DFT results

| Formula | Symmetry | System | Functional | Remark | Highest zone-center phonon frequency [cm⁻¹] |
|---|---|---|---|---|---|
| SrCoF6 | R-3m | - | PET-OMat-S (machine-learned potential) | without LO-TO splitting | 582 |
| trigonal Ba2CaTe3 | P-3m1, #164 | - | r2SCAN meta-GGA | without LO-TO splitting | 185 |
| tetragonal CuInSiSe4 | I-4, #82 | - | DFT (PBEsol) | without LO-TO splitting | 411 |
| monoclinic Zn4Hg2Se4TeS | Cm, #8 | - | Stillinger-Weber (force field) | without LO-TO splitting | 411 |
| trigonal SrMg5Sb4 | P-3m1, #164 | - | DFT (PBEsol) | without LO-TO splitting | 249 |
| monoclinic SnBrI3 | P2_1, #4 | - | r2SCAN+D3(BJ) | without LO-TO splitting | 254 |
| rhombohedral MgSe | R3m, #160 | - | r2SCAN meta-GGA | without LO-TO splitting | 314 |
| tetragonal Sc2GaN3 | I4/mmm, #139 | - | r2SCAN meta-GGA | without LO-TO splitting | 673 |
| orthorhombic CuSn3O4 | Pmm2, #25 | - | rVV10 | without LO-TO splitting | 502 |
| cubic KNa2P | Fm-3m, #225 | - | optPBE-vdW | without LO-TO splitting | 169 |
| orthorhombic Sn2CAs4 | Aea2, #41 | - | PET-OMat-S (machine-learned potential) | without LO-TO splitting | 1052 |
| hexagonal InLuZn | P-62m, #189 | on the lattice of MgLuZn | r2SCAN meta-GGA | without LO-TO splitting | 175 |